{"formula": "VNb4TaC3", "sg": "P3m1, trigonal", "xc": "PET-OMat-S (machine-learned potential)", "atomic volume [Å³ per atom]": 14}
{"formula": "Li2AgPS4", "sg": "I-42m, tetragonal", "case": "+6.75% shear strain between [100] and [001]", "xc": "r²SCAN", "min. optical phonon freq. at Γ (imag. as negative) [cm^-1]": 53.24}